Calculated properties

[HISS] Sn₂Cu₃Pd₄ [C2/m], (100)-plane biaxial strain: -1%: mean density of states in a window of roughly ±0.2 eV centred on EF = 0.201 states/eV per atom, E(ε) − E(0) = 2.481 meV/atom, average in-plane normal stress (+ tensile, − compressive) = -2.610 GPa
[DFT (PBEsol)] HgAg₂GeSe₂Te₂ [P1]: cell length a = 6.119 Å, unit-cell parameter b = 6.132 Å, lattice constant c = 7.381 Å, crystallographic density Dx = 6.611 g/cm3, mean nearest-neighbour (NN) spacing = 2.546 Å